Simulation summary

1. extra C atom at an interstitial site near the amorphous HfO2/amorphous InGaZn4O7 interface, 1.1 Å into the amorphous InGaZn4O7 from interface 2, bonded to 3 O at charge +4, bonded to 1 In + 2 O at charge 0: r2SCAN (remark: one site in one model; one charge is only metastable; not converged with the cell's size; an unsure charge correction; its depth differs with its charge; the same calculation in HSE06 missed its lab check) +4/+3 trap level above the valence band edge of amorphous InGaZn4O7 3.33 eV